Simulation summary

With ωB97M-V//r²SCAN+rVV10, we obtain for the reaction O-H* + HfCl4 → O-HfCl3* + HCl at a full inhibitor layer of bis(dimethylamino)dimethylsilane (bound by SiMe2(NMe2)2 + H* → SiC4H12N* + C2H7N; 2.1 per nm²), less one molecule per cell, on amorphous SiO₂ with 4.1 OH/nm² (1.45 nm² periodic slab model) (remark: not checked against measurements; an unconfirmed saddle; one patch of a glass that a learned potential made; the reference layer relaxed to a lower form; the slab has a lower form) a transition-state energy relative to the separated reactants of -0.67 eV, an activation energy from the adsorbed state of 0.73 eV and a ΔE‡ shift of the TS level by the inhibitor (inhibited − uninhibited, best site on each) of 0.04 eV.
Calculations on an O atom (bonded to 2 Ga and 1 Zn; 2.51 Å from the defect) at an O vacancy holding two H (charge 0; as two H on metals; the missing O was bonded to 3 In and 1 Ga; nearest metals Ga at 1.7 Å, In at 2.1 Å, In at 2.3 Å, In at 2.6 Å and Zn at 3.4 Å) in amorphous InGaZnO4 with LAK on r²SCAN geometries (remark: such values missed their lab check; a learned potential made the glass) yield a ¹⁷O quadrupole coupling constant (C_Q) of 5.08 MHz.
With optB88-vdW on rev-vdW-DF2 geometries, we obtain for an ordered monolayer of the amine C4H11N (R-NH2 → RNH2*, R = butyl) on bare (0001)-oriented ruthenium surface (molecular coverage 5.29 nm⁻², 1 per periodic cell) (remark: not checked against measurements; noisy by about 0.05 eV) a work function Φ of the uncoated substrate of 5.32 eV.